First-principles data

[r2SCAN] Ga-Zn-O in the amorphous phase (Ga:Zn at. ratio 1:2), Zn atom (bonded to 4 O; to 5 O without the defect; 3.77 Å from the defect) at an O vacancy holding two H (charge 0; as two H on metals; the missing O was bonded to 1 Ga and 3 Zn; nearest metals Ga at 1.8 Å, Zn at 2.1 Å, Zn at 2.2 Å, Zn at 3.1 Å and Zn at 3.2 Å) (remark: not checked against measurements; a learned potential made the glass; includes a lasting rearrangement of the glass; with the core hole its sign may differ): initial-state Zn 1s core-level binding energy shift relative to the Zn average in the defect-free film = 0.25 eV, Zn 1s BE shift (initial state only, same atom, defective minus pristine) = 0.06 eV
[r2SCAN] In-Zn-O in the amorphous phase (In:Zn at. ratio 1:5), Zn atom (bonded to 4 O; 3.97 Å from the defect) at interstitial H (charge -1; as H on metal; nearest metals Zn at 1.7 Å, Zn at 1.7 Å, Zn at 1.9 Å, Zn at 3.1 Å and Zn at 3.2 Å) (remark: not checked against measurements; a learned potential made the glass; usually not the lowest form at this charge; without the cell's charged background, about 0.2 eV higher per unit of positive charge; with the core hole its sign may differ): initial-state Zn 1s core-level binding energy shift relative to the Zn average in the defect-free film = 0.21 eV, Zn 1s BE shift (initial state only, same atom, defective minus pristine) = 0.23 eV
[r2SCAN] In-Zn-O in the amorphous phase (In:Zn at. ratio 5:1), Zn atom (neighbours O at 1.92, 1.92 and 1.93 Å; H at 1.70 Å; nearest metal In at 2.97 Å; 1.7 Å from the defect) at interstitial H (charge -1; as H on metal; nearest metals Zn at 1.7 Å, In at 1.9 Å, In at 2.3 Å, In at 3.1 Å and In at 3.4 Å) (remark: not checked against measurements; a learned potential made the glass; usually not the lowest form at this charge; without the cell's charged background, about 0.2 eV higher per unit of positive charge; with the core hole its sign may differ): initial-state Zn 1s core-level binding energy shift relative to the Zn average in the defect-free film = 0.08 eV, Zn 1s BE shift (initial state only, same atom, defective minus pristine) = 0.04 eV
[r2SCAN] In-Zn-O in the amorphous phase (In:Zn at. ratio 1:3), Zn atom (bonded to 4 O; 3.69 Å from the defect) at an O vacancy (charge 0; the missing O was bonded to 2 In and 1 Zn; nearest metals Zn at 1.2 Å, In at 1.9 Å, In at 2.1 Å, Zn at 3.2 Å and Zn at 3.4 Å) (remark: not checked against measurements; a learned potential made the glass; with the core hole its sign may differ): initial-state Zn 1s core-level binding energy shift relative to the Zn average in the defect-free film = 0.03 eV, Zn 1s BE shift (initial state only, same atom, defective minus pristine) = 0.16 eV
[r2SCAN] amorphous Ga-Zn oxide (Ga:Zn = 1:5), Zn atom (bonded to 4 O; 3.63 Å from the defect) at an O vacancy holding one H (charge +1; as H on metal; the missing O was bonded to 1 Ga and 2 Zn; nearest metals Zn at 1.7 Å, Zn at 1.8 Å, Ga at 2.9 Å, Zn at 3.0 Å and Zn at 3.5 Å) (remark: not checked against measurements; a learned potential made the glass; without the cell's charged background, about 0.2 eV higher per unit of positive charge; with the core hole its sign may differ): initial-state Zn 1s core-level binding energy shift relative to the Zn average in the defect-free film = 0.15 eV, Zn 1s BE shift (initial state only, same atom, defective minus pristine) = 0.24 eV
[r2SCAN] amorphous Ga-Zn oxide (Ga:Zn = 5:1), Zn atom (bonded to 4 O; 3.50 Å from the defect) at interstitial H (charge -1; as H on metal; nearest metals Ga at 1.5 Å, Ga at 2.7 Å, Ga at 2.8 Å, Ga at 3.2 Å and Zn at 3.4 Å) (remark: not checked against measurements; a learned potential made the glass; usually not the lowest form at this charge; without the cell's charged background, about 0.2 eV higher per unit of positive charge; with the core hole its sign may differ): initial-state Zn 1s core-level binding energy shift relative to the Zn average in the defect-free film = 0.36 eV, Zn 1s BE shift (initial state only, same atom, defective minus pristine) = 0.20 eV
[r2SCAN] amorphous 4:1:1 indium-gallium-zinc oxide, Zn atom (bonded to 4 O; 3.00 Å from the defect) at an O vacancy (charge +2; the missing O was bonded to 2 In and 1 Ga; nearest metals In at 2.3 Å, Ga at 2.6 Å, In at 2.8 Å, Zn at 3.0 Å and In at 3.8 Å) (remark: not checked against measurements; a learned potential made the glass; without the cell's charged background, about 0.2 eV higher per unit of positive charge; with the core hole its sign may differ): initial-state Zn 1s core-level binding energy shift relative to the Zn average in the defect-free film = -0.15 eV, Zn 1s BE shift (initial state only, same atom, defective minus pristine) = 0.04 eV
[r2SCAN] In-Zn-O in the amorphous phase (In:Zn at. ratio 2:1), Zn atom (bonded to 4 O; 3.59 Å from the defect) at interstitial H (charge +1; as a hydroxyl; nearest metals Zn at 2.4 Å, Zn at 2.6 Å, In at 2.7 Å, In at 2.9 Å and In at 2.9 Å) (remark: not checked against measurements; a learned potential made the glass; without the cell's charged background, about 0.2 eV higher per unit of positive charge; with the core hole its sign may differ): initial-state Zn 1s core-level binding energy shift relative to the Zn average in the defect-free film = -0.23 eV, Zn 1s BE shift (initial state only, same atom, defective minus pristine) = 0.07 eV
[r2SCAN] amorphous 1:1:2 indium-gallium-zinc oxide, Zn atom (bonded to 4 O; 3.38 Å from the defect) at an O vacancy holding one H (charge +1; as H on metal; the missing O was bonded to 1 Ga and 2 Zn; nearest metals Ga at 1.9 Å, Zn at 1.9 Å, Zn at 2.5 Å, Ga at 3.3 Å and Zn at 3.4 Å) (remark: not checked against measurements; a learned potential made the glass; without the cell's charged background, about 0.2 eV higher per unit of positive charge; with the core hole its sign may differ): initial-state Zn 1s core-level binding energy shift relative to the Zn average in the defect-free film = 0.03 eV, Zn 1s BE shift (initial state only, same atom, defective minus pristine) = 0.07 eV
[r2SCAN] Ga-Zn-O in the amorphous phase (Ga:Zn at. ratio 1:1), Zn atom (bonded to 4 O; to 5 O without the defect; 2.15 Å from the defect) at an O vacancy (charge +2; the missing O was bonded to 2 Ga and 2 Zn; nearest metals Ga at 1.8 Å, Ga at 2.0 Å, Zn at 2.1 Å, Zn at 2.6 Å and Zn at 3.4 Å) (remark: not checked against measurements; a learned potential made the glass; without the cell's charged background, about 0.2 eV higher per unit of positive charge; with the core hole its sign may differ): initial-state Zn 1s core-level binding energy shift relative to the Zn average in the defect-free film = 0.33 eV, Zn 1s BE shift (initial state only, same atom, defective minus pristine) = 0.41 eV
[r2SCAN] amorphous 3:1:2 indium-gallium-zinc oxide, Zn atom (bonded to 4 O; 3.81 Å from the defect) at interstitial H (charge -1; as a hydroxyl; nearest metals Zn at 2.4 Å, Zn at 2.5 Å, Ga at 2.9 Å, Ga at 3.2 Å and In at 3.3 Å) (remark: not checked against measurements; a learned potential made the glass; it may ionize in a larger cell; metals trap two of the electrons, and in HSE06 such forms are almost never as stable as charge +1; includes a lasting rearrangement of the glass; without the cell's charged background, about 0.2 eV higher per unit of positive charge; with the core hole its sign may differ): initial-state Zn 1s core-level binding energy shift relative to the Zn average in the defect-free film = -0.09 eV, Zn 1s BE shift (initial state only, same atom, defective minus pristine) = -0.01 eV
[r2SCAN] amorphous In-Ga-Zn oxide (In:Ga:Zn = 5:1:6), Zn atom (bonded to 4 O; 3.66 Å from the defect) at an O vacancy (charge 0; the missing O was bonded to 3 In and 1 Zn; nearest metals Zn at 1.6 Å, In at 2.1 Å, In at 2.3 Å, In at 2.8 Å and In at 2.9 Å) (remark: not checked against measurements; a learned potential made the glass; with the core hole its sign may differ): initial-state Zn 1s core-level binding energy shift relative to the Zn average in the defect-free film = 0.40 eV, Zn 1s BE shift (initial state only, same atom, defective minus pristine) = -0.01 eV
[r2SCAN] amorphous In-Ga-Zn oxide (In:Ga:Zn = 2:1:2), Zn atom (with a share of the trapped electrons; neighbours O at 1.97, 2.03 and 2.11 Å; nearest metal In at 2.71 Å; 2.46 Å from the defect) at an O vacancy holding one H (charge -1; as H on metal; the missing O was bonded to 1 Ga and 3 Zn; nearest metals Zn at 1.7 Å, Ga at 2.1 Å, Zn at 2.5 Å, Zn at 2.8 Å and In at 2.8 Å) (remark: not checked against measurements; a learned potential made the glass; it may ionize in a larger cell; metals trap two of the electrons, and in HSE06 such forms are almost never as stable as charge +1; without the cell's charged background, about 0.2 eV higher per unit of positive charge; with the core hole its sign may differ): initial-state Zn 1s core-level binding energy shift relative to the Zn average in the defect-free film = 0.85 eV, Zn 1s BE shift (initial state only, same atom, defective minus pristine) = 1.00 eV